Calculated properties

transition-state theory on r2SCAN+rVV10 predicts that the reaction [C4H7O]* + Ru(dmbd)(CO)3 → [C4H7O]Ru(dmbd)(CO)2* + CO (Ru(dmbd)(CO)3 = tricarbonyl(2,3-dimethylbutadiene)ruthenium) at a full inhibitor layer of butanal (bound by butanal → C4H7O* + ½ H2; 3.8 per nm²), less one molecule per cell, on clean (0001) surface of ruthenium (1.57 nm² surface unit cell, gas-phase pressure of 10 Pa) (remark: not checked against measurements; a spectator ligand has slipped on or left its metal; with estimated vibrations) has a log10 of the prefactor of the reaction from the adsorbed state in s⁻¹ at 250 °C of 13.1 and a log10 of the surface reaction rate constant relative to the adsorbed state, k in s⁻¹, T = 250 °C of 3.8. transition-state theory on r2SCAN+rVV10 predicts that the reaction O-H* + B2H6 → O-B2H5* + H2 on dried amorphous SiO2, with strained, exposed Si and 1.4 free OH per nm² (1.45 nm² cell, gas at 10 Pa) (remark: this method missed its lab check on sticking probabilities; one patch of a glass that a learned potential made; other bonds change too; the slab has a lower form; with estimated vibrations) has a log10 of the prefactor of the reaction from the adsorbed state in s⁻¹ at 250 °C of 11.1 and a log10 of the surface reaction rate constant relative to the adsorbed state, k in s⁻¹, T = 250 °C of 0.9. transition-state theory on r2SCAN+rVV10 gives the reaction RuO4 → RuO4* (in which the surface's Si-N bond parts) at a full inhibitor layer of acetylacetone (enol) (bound by Hacac + NH2* → C5H7O2* + NH3; 3.4 per nm²), less one molecule per cell, on amorphous Si3N4 with 4.3 NH2 and 4.3 NH per nm² (1.16 nm² cell, gas at 10 Pa) (remark: not checked against measurements; from a constrained structure, not a true saddle; its edge-sharing tetrahedra may be unusually reactive; one patch of a glass that a learned potential made; other bonds change too; the slab has a lower form; with estimated vibrations) a log10 of the prefactor of the reaction from the adsorbed state in s⁻¹ at 250 °C of 12.3 and a log10 of the surface reaction rate constant relative to the adsorbed state, k in s⁻¹, T = 250 °C of -28.7. transition-state theory on r2SCAN+rVV10 predicts that the reaction Ru(dmbd)(CO)3 → Ru(CO)3* + dmbd* (Ru(dmbd)(CO)3 = tricarbonyl(2,3-dimethylbutadiene)ruthenium) at a full inhibitor layer of butylphosphonic acid (bound by BuPO3H2 → PC4H10O3* + ½ H2; 5.4 per nm²), less one molecule per cell, on clean (111) surface of copper (1.48 nm² surface unit cell, gas-phase pressure of 10 Pa) (remark: not checked against measurements; a surface atom is drawn up, over an unknown barrier; from a constrained structure, not a true saddle; the inhibitors move aside, over an unknown barrier; the reference layer relaxed to a lower form; with estimated vibrations) has a log10 of the prefactor of the reaction from the adsorbed state in s⁻¹ at 250 °C of 11.1 and a log10 of the surface reaction rate constant relative to the adsorbed state, k in s⁻¹, T = 250 °C of -27.8. transition-state theory on r2SCAN+rVV10 predicts that the reaction [C6H5N]H* + Hf(MeCp)2Me(OMe) → [C6H5N]Hf(MeCp)2(OMe)* + CH4 (Hf(MeCp)2Me(OMe) = methoxo(methyl)bis(methylcyclopentadienyl)hafnium) at a full inhibitor layer of aniline (bound by aniline → C6H6N* + ½ H2; 2.0 per nm²) on clean (110) surface of tungsten (1.48 nm² surface unit cell, gas-phase pressure of 10 Pa) (remark: not checked against measurements; a spectator ligand has slipped on or left its metal; with estimated vibrations) has a log10 of the prefactor of the reaction from the adsorbed state in s⁻¹ at 250 °C of 10.7 and a log10 of the surface reaction rate constant relative to the adsorbed state, k in s⁻¹, T = 250 °C of -0.4. transition-state theory on r2SCAN+rVV10 predicts that the reaction [Cl]* + Ru(EtCp)2 → EtCp* + [Cl]Ru(EtCp) (Ru(EtCp)2 = bis(ethylcyclopentadienyl)ruthenium) at a full inhibitor layer of dichlorodimethylsilane (bound by SiMe2Cl2 → SiC2H6Cl* + Cl*; 1.7 per nm²), less one molecule per cell, on TiN(100) (clean surface) (1.78 nm² surface unit cell, gas-phase pressure of 10 Pa) (remark: not checked against measurements; with estimated vibrations) has a log10 of the prefactor of the reaction from the adsorbed state in s⁻¹ at 250 °C of 13.5 and a log10 of the surface reaction rate constant relative to the adsorbed state, k in s⁻¹, T = 250 °C of -7.4. transition-state theory on r2SCAN+rVV10 predicts that the reaction O-H* + Hf(NMe2)4 → O-Hf(NMe2)3* + HNMe2 (Hf(NMe2)4 = tetrakis(dimethylamido)hafnium) at a full inhibitor layer of CF3COOH (bound by CF3COOH + OH* → C2O2F3* + H2O; 4.2 per nm²) on amorphous HfO₂ with 6.7 OH/nm² (1.19 nm² surface unit cell, gas-phase pressure of 10 Pa) (remark: not checked against measurements; a surface atom is drawn up, over an unknown barrier; from a constrained structure, not a true saddle; one patch of a glass that a learned potential made; the top may be a constrained point on the way into the layer; with estimated vibrations) has a log10 of the prefactor of the reaction from the adsorbed state in s⁻¹ at 250 °C of 7.5. transition-state theory on r2SCAN+rVV10 gives the reaction [C4H10N]* + MoO2Cl2 → Cl* + [C4H10N]MoO2Cl* at a full inhibitor layer of butylamine (bound by BuNH2 + OH* → C4H10N* + H2O; 3.6 per nm²), less one molecule per cell, on amorphous Al2O3 with 7.2 OH per nm² (1.11 nm² cell, gas at 10 Pa) (remark: not checked against measurements; an unconfirmed saddle; one patch of a glass that a learned potential made; other bonds change too; the slab has a lower form; with estimated vibrations) a log10 of the prefactor of the reaction from the adsorbed state in s⁻¹ at 400 °C of 13.2 and a log10 of the surface reaction rate constant relative to the adsorbed state, k in s⁻¹, T = 400 °C of 2.5.